hydroxylated α-cristobalite SiO2(101) (single silanols, 4.9 OH/nm²), C atom (in C2H6In; bonded to 3 H and In; one of 2 alike) of the adsorbed product of the step O-H* + InMe3 → O-InMe2* + CH4, coverage 0.61 per nm² by r²SCAN ΔSCF on r²SCAN+rVV10 geometries (remark: not checked against measurements; the product may have lower forms) → EB(C 1s) − EB(C 1s, C bonded to 3 H and In in gas-phase InMe3) -0.03 eV, initial-state part of the C 1s shift (relative to C bonded to 3 H and In in gaseous InMe3) 0.57 eV, final-state (screening) part of the C 1s shift (relative to C bonded to 3 H and In in gaseous InMe3) -0.60 eV
amorphous Al2O3 with 7.2 OH per nm², C atom (bonded to 2 H, C and Si) of intact adsorbed Si(nPr)Cl3, coverage 0.90 per nm² by PBEsol ΔSCF on r²SCAN+rVV10 geometries (remark: not checked against measurements; one small patch, and a learned potential made the glass; the surface is metastable, as it has a lower form; at best metastable, as a reacted form is lower; a bond of the surface opens) → core-level C 1s binding-energy shift (relative to C bonded to 2 H, C and Si in gaseous Si(nPr)Cl3) -1.36 eV